Calculated properties

[LAK on r2SCAN geometries] a-InGaZnO4 at a low density of 5.24 g/cm³, In atom (neighbours O at 2.03, 2.05, 2.08, 2.11 and 2.54 Å; nearest metal Zn at 3.05 Å; 3.33 Å from the defect) at an O vacancy (charge +1; the missing O was bonded to 3 In and 1 Zn; nearest metals In at 1.6 Å, In at 2.0 Å, In at 2.8 Å, Zn at 2.8 Å and Zn at 3.3 Å) (remark: a learned potential made the glass; this form is never the stable one in HSE06): s-projected atomic spin population (PAW sphere) = 0.001 electrons, p component of the local spin magnetization in the PAW sphere = 0.001 electrons, nd↑ − nd↓ in the atom's PAW sphere = 0.001 electrons
[HSE06 on r2SCAN geometries] amorphous mixed oxide of indium, gallium and zinc in the atomic proportions 2:1:2, Zn atom (neighbours O at 1.92, 1.94, 2.01 and 2.04 Å; H at 1.75 Å; nearest metal Ga at 2.91 Å; 1.75 Å from the defect) at interstitial H (charge 0; as H on metal; nearest metals Zn at 1.7 Å, Zn at 1.8 Å, In at 2.9 Å, In at 3.3 Å and In at 3.5 Å) (remark: a learned potential made the glass; the structure isn't a minimum in HSE06; this form is never the stable one in HSE06): s-projected atomic spin population (PAW sphere) = -0.013 electrons, p component of the local spin magnetization in the PAW sphere = 0.001 electrons, nd↑ − nd↓ in the atom's PAW sphere = 0.082 electrons
[HSE06 on r2SCAN geometries] amorphous ternary oxide containing indium and gallium in a mole ratio of 1 to 1, In atom (neighbours O at 2.04, 2.06, 2.13, 2.18 and 2.27 Å; nearest metal Ga at 3.01 Å; 5.11 Å from the defect) at an O vacancy (charge +1; the missing O was bonded to 2 In and 1 Ga; nearest metals In at 2.0 Å, Ga at 3.1 Å, In at 3.1 Å, Ga at 3.2 Å and Ga at 3.2 Å) (remark: a learned potential made the glass; this form is never the stable one in HSE06): s-projected atomic spin population (PAW sphere) = 0.004 electrons, p component of the local spin magnetization in the PAW sphere = 0.002 electrons, nd↑ − nd↓ in the atom's PAW sphere = 0.001 electrons
[DFT (r2SCAN)] amorphous mixed oxide of indium, gallium and zinc in the atomic proportions 1:4:1, O atom (neighbours Ga at 1.87 Å (which has 4 O), Ga at 1.91 Å (4 O), Ga at 1.95 Å (4 O); 2.6 Å from the defect) at an O vacancy (charge +1; the missing O was bonded to 3 Ga; nearest metals Ga at 1.7 Å, Ga at 2.0 Å, Ga at 2.1 Å, Ga at 2.8 Å and Ga at 3.4 Å) (remark: a learned potential made the glass; this form is never the stable one in HSE06): s-projected atomic spin population (PAW sphere) = 0.005 electrons, p component of the local spin magnetization in the PAW sphere = 0.040 electrons